According to r²SCAN with semicore states, a Ga atom (bonded to 4 O at 1.87 to 1.89 Å) in amorphous In-Ga-Zn oxide (In:Ga:Zn = 2:3:1) (defect-free, quenched sample 3) (remark: such values missed their lab check; a learned potential made the glass) has a quadrupole coupling C_Q of ⁷¹Ga of 15.2 MHz.
According to r²SCAN-D4//ωB97X-D3(BJ), the pre-reactive complex for gas-phase ligand exchange between MoO2I2 and Al(C2H5)3 to form MoO2(C2H5)I and Al(C2H5)2I (multiplicity = 1) (remark: not checked against measurements) has an enthalpy at 298 K relative to the separated reactants of -66.6 kJ/mol.
According to RPBE, a lone Mg adatom on the Ru(0001)-(1×1)-H surface with H at the fcc sites (remark: the same calculation in r2SCAN+rVV10 missed its lab check on barriers) has a hopping diffusion barrier in the easiest direction of 0.299 eV.
According to rev-vdW-DF2, the band of the Al-F stretch of F bonded to Al (the higher in wavenumber of 2 such; one mode per cell) on fluorinated α-Al2O3(1-102), with 8.2 terminal F and 8.2 bridging F per nm² (1.2 nm² surface cell) (remark: such values missed their lab check in r2SCAN+rVV10) has a harmonic wavenumber of 913 cm-1.